Calculated properties

Formula  Space group  Method  Result
Rb₂HgSnSe₄  I4̄2m  AFQMC on cohesion (against r2SCAN)  AFQMC correction to E_coh 0.07 eV/atom
K₂Ge(OH)₆  R3̄  HSE  theoretical E_gap 6.35 eV